DFT results

Compound & Space group & Case & Method & Remark & E_form [eV] \\
\hline
ThCr2Si2-type Co₂LaSi₂ & I4/mmm & neutral point defect Co_Si, vs. pure elements, 25 atoms/cell & r2SCAN & - & 2.6 \\
CaZn2P2 & P-3m1 & neutral Ca-on-Zn antisite, 30-atom cell, from the pure elements & PBEsol & - & -0.2 \\
AuSr₄Zn₃ & Pmm2 & neutral point defect V_Zn (site 3 of 3), vs. pure elements, 32 atoms/cell & optB88-vdW & doubtful: it includes the strain energy of another functional's geometry & 0.8 \\
Hf₂Pd₉Sn & P4/mmm & neutral point defect Hf_Pd (site 4 of 4), vs. pure elements, 24 atoms/cell & r²SCAN+SOC & doubtful: it includes the strain energy of another functional's geometry & 1.1 \\
Cu₃GeLa₂ & Fmmm & neutral point defect V_La (next to 8 Cu and 4 Ge), vs. pure elements, 36 atoms/cell & r²SCAN+D3(BJ) & - & 4.0 \\
Cd7Se5Te2 & I-4m2 & neutral Cd-on-Te antisite, 28-atom cell, from the pure elements & PBEsol & - & 2.9 \\
4H-germanium carbide & - & neutral point defect Ge_C (site 1 of 2), 32-atom cell, C-rich growth conditions & PBEsol & - & 2.3 \\
AlGe₃Ni₄Sr₂ & P4̄m2 & neutral point defect Al_Ni (site 2 of 3), vs. pure elements, 30 atoms/cell & LDA & doubtful: it includes the strain energy of another functional's geometry & -0.4 \\
P₃V₅ & P6₃/mcm & neutral interstitial vanadium, 32-atom cell, P-rich growth conditions & PET-OMat-S (machine-learned potential) & - & 3.5 \\
WTi2Si2C5 & R3m & neutral Si-on-W antisite, 40-atom cell, from the pure elements & BEEF-vdW & doubtful: it includes the strain energy of another functional's geometry & -0.9 \\
Al₂Cu₉Y₃ & C2/m & neutral point defect Al_Cu (10-fold site), vs. pure elements, 28 atoms/cell & r2SCAN & - & -0.5 \\
In3Ga2As4Sb & Cm & neutral Ga-on-In antisite (site 2 of 3), 30-atom cell, from the pure elements & r2SCAN & - & 0.0 \\
CuSe₄Ta₄Te₄ & F4̄3m & neutral point defect Se_Te, vs. pure elements, 52 atoms/cell & PET-MAD-S 1.6 (machine-learned potential) & - & -0.5 \\
Ga₅Ti₃ & Pmmm & neutral point defect Ga_Ti (next to 10 Ga and 2 Ti), 32-atom cell, Ga-rich growth conditions & r2SCAN & - & 0.9 \\
Cs₃H₅Mn & I4/mcm & neutral point defect V_Mn, vs. pure elements, 36 atoms/cell & mBEEF & doubtful: it includes the strain energy of another functional's geometry & 5.2 \\
AlCuV & I4mm & neutral point defect Vac_V, vs. pure elements, 27 atoms/cell & OFR2 & doubtful: it includes the strain energy of another functional's geometry & 1.8 \\